First-principles data

Pt2Cu3 in Pm, neutral Cu-on-Pt antisite (site 1 of 4), 30-atom cell, Cu-rich
functional: r2SCAN
ΔEf: -0.2 eV

K2 P3 in Fddd, no. 70, neutral v(K) (10-fold site), 40-atom cell, K-rich
functional: r2SCAN
ΔEf: 2.3 eV

Al1 Zn7 in C2/m, no. 12, neutral v(Zn) (next to 12 Zn), 32-atom cell, Al-rich
functional: MS-PBEl
remark: doubtful: it includes the strain energy of another functional's geometry
ΔEf: 0.4 eV

Al1 Pt1 U1 in P-62m, no. 189, neutral v(Pt) (next to 6 Al and 3 U), 27-atom cell, from the pure elements
functional: PET-OMat-S (machine-learned potential)
ΔEf: 3.9 eV

Y2InAlN4 in Pm, neutral O interstitial, 32-atom cell, from the pure elements
functional: HSE06
ΔEf: -1.9 eV

Ag1 Al2 Cu2 in P4/mbm, no. 127, neutral Al(Ag), 40-atom cell, from the pure elements
functional: r2SCAN
ΔEf: 0.4 eV

Pd2Te3Se in P21, neutral Te interstitial, 24-atom cell, from the pure elements
functional: HSE06
remark: doubtful: it includes the strain energy of another functional's geometry
ΔEf: 2.0 eV

Al1 Nb2 Ru6 Ti3 in Pmm2, no. 25, neutral v(Nb) (site 1 of 2), 24-atom cell, from the pure elements
functional: vdW-DF2
remark: doubtful: it includes the strain energy of another functional's geometry
ΔEf: 0.8 eV

In1 Nb12 Pd3 in Pmmm, no. 47, neutral v(Pd) (site 2 of 2), 32-atom cell, from the pure elements
functional: PET-OMat-S (machine-learned potential)
ΔEf: 3.6 eV

InYAl2N4 in P3m1, neutral Y-on-In antisite, under +3% of biaxial strain in the (0001) plane (on the ordered crystal's own axes), 32-atom cell, from the pure elements
functional: LDA
remark: doubtful: it includes the strain energy of another functional's geometry
ΔEf: -3.2 eV

ordered Mg0.2Cd0.4Zn0.4O in I-4m2, no. 119, neutral Li(i), 50-atom cell, from the pure elements
functional: PBEsol+D3
remark: doubtful: it includes the strain energy of another functional's geometry
ΔEf: -1.6 eV

SnSi6CGe6 in P1, neutral Ge vacancy (site 2 of 6), 28-atom cell, from the pure elements
functional: r²SCAN+SOC
remark: doubtful: it includes the strain energy of another functional's geometry
ΔEf: 2.9 eV

F6 Li1 Ru1 in P312, no. 149, neutral v(F), 24-atom cell, from the pure elements
functional: PBEsol
ΔEf: 3.5 eV

Ag2 Ca1 S4 Sn1 in I-42m, no. 121, neutral S(Sn), 32-atom cell, from the pure elements
functional: SG4
remark: doubtful: it includes the strain energy of another functional's geometry
ΔEf: 3.5 eV

ordered Hg0.5Zn0.5C2N2S2 in P1, no. 1, neutral C(N), 28-atom cell, from the pure elements
functional: BLYP
remark: doubtful: it includes the strain energy of another functional's geometry
ΔEf: 2.7 eV

Al1 As1 B2 P2 in P2_1, no. 4, neutral v(B) (next to 4 P), 48-atom cell, from the pure elements
functional: PBEsol
ΔEf: 1.7 eV

La1 N1 O2 Zr1 in Pnma, no. 62, neutral N(i), 40-atom cell, from the pure elements
functional: PBEsol
ΔEf: 1.2 eV

Cu3 Ga4 Ir1 Sr2 in P-4m2, no. 115, neutral Xe(i), 30-atom cell, from the pure elements
functional: PBEsol
ΔEf: 5.3 eV

Ga1 Mg14 Zn1 in P-6m2, no. 187, neutral v(Mg) (next to 10 Mg and 2 Zn), 48-atom cell, from the pure elements
functional: PBEsol
remark: doubtful
ΔEf: 0.6 eV

TaFe4In in F-43m, neutral In vacancy, 24-atom cell, from the pure elements
functional: r2SCAN
ΔEf: 3.2 eV

CsGaBr4 in Pnma, neutral Br vacancy (site 1 of 3), 24-atom cell, from the pure elements
functional: BEEF-vdW
remark: doubtful: it includes the strain energy of another functional's geometry
ΔEf: 2.6 eV

Mg2AlBiO6 in R3, neutral Mg vacancy (site 2 of 2), 40-atom cell, from the pure elements
functional: HSE06
remark: doubtful: it includes the strain energy of another functional's geometry
ΔEf: 9.8 eV

Ni2AgAl3 in P3m1, neutral Al vacancy (site 2 of 3), 24-atom cell, from the pure elements
functional: mBEEF
remark: doubtful: it includes the strain energy of another functional's geometry
ΔEf: 2.0 eV

Y2RuPt3Ga4 in P-4m2, neutral Ru-on-Pt antisite (5-fold site), 40-atom cell, from the pure elements
functional: HSE06
remark: doubtful: it includes the strain energy of another functional's geometry
ΔEf: 1.7 eV

Ga1 Ge3 Ir4 Y2 in P-4m2, no. 115, neutral Ga(Y), 30-atom cell, from the pure elements
functional: SevenNet-l3i5 (machine-learned potential)
ΔEf: 3.1 eV

Ca2 Ga3 Ir4 Sn1 in P-4m2, no. 115, neutral v(Ir) (site 1 of 3), 30-atom cell, from the pure elements
functional: HSE06
remark: doubtful: it includes the strain energy of another functional's geometry
ΔEf: 1.3 eV

Al1 B8 Mg3 in P6/mmm, no. 191, neutral Mg(Al), 48-atom cell, from the pure elements
functional: PBEsol
ΔEf: 0.2 eV

In1 N1 Zr3 in Cmcm, no. 63, neutral v(In), 30-atom cell, from the pure elements
functional: optB88-vdW
remark: doubtful: it includes the strain energy of another functional's geometry
ΔEf: 2.5 eV

Pt1 Se1 Te1 in C2/m, no. 12, neutral H(i), 36-atom cell, from the pure elements
functional: PBEsol
ΔEf: 0.4 eV

Au2Cu2Sn3Bi in P3m1, neutral Cu-on-Au antisite (next to 3 Bi, 2 Cu and 3 Sn), 32-atom cell, from the pure elements
functional: r2SCAN
ΔEf: 0.4 eV

Be1 S2 Zn1 in Pna2_1, no. 33, neutral v(Zn), 32-atom cell, from the pure elements
functional: HSE06
remark: doubtful: it includes the strain energy of another functional's geometry
ΔEf: 5.3 eV

ordered InP0.5Sb0.5 in P-1, no. 2, neutral P(In) (next to 1 P and 4 Sb), 36-atom cell, from the pure elements
functional: HSE06
remark: doubtful: it includes the strain energy of another functional's geometry
ΔEf: 0.5 eV